PET-OMat-S (machine-learned potential) run on GeSb4Te4 [P-3m1, #164], neutral antimony-on-germanium antisite, 36-atom cell, from the pure elements finished: E_f = 0.31 eV
r²SCAN run on GeBi2Te4 [R3m, #160], 2D sheet, 1 layer (remark: doubtful) finished: electron affinity (EA) = 4.76 eV
PBEsol run on Fe5Co2 [C2/m, #12], (110) facet, 3.8 Å film finished: mean nearest-neighbour distance = 2.317 angstrom, extent of the slab's atomic coordinates along the surface normal = 2.943 angstrom, separation of the closest pair of atoms = 2.261 angstrom
WC run on orthorhombic tridymite (SiO2) [C2221], (110) surface, 4.3 Å film finished: electron affinity (EA) = 2.71 eV [experiment: SiO2 (amorphous): electron affinity 0.9 eV (298 K)]
PET-OMAD-S (machine-learned potential) run on AgCu2Sn [P-6m2, #187], (11-20) facet, 6.1 Å film (remark: doubtful: the cells may differ in a second way, such as a distortion that only some of them made, so their differences needn't come from the stated change) finished: surface energy = 0.97 J/m^2
revPBE run on TaNbC2 [P1, #1], titanium substituting for niobium (site 2 of 3), 1 in 6 finished: average DOS within approximately ±0.4 eV of the Fermi level = 0.330 states/eV per atom
HSEsol run on W2S3Se [Pmc2_1, #26], 2D sheet, 2 layers (remark: doubtful) finished: electron affinity (EA) = 4.24 eV
PBEsol run on VSnO4 [Cmmm], (100) surface, 13.0 Å film finished: largest local magnetic moment (spin contribution) = 0.756 μ_B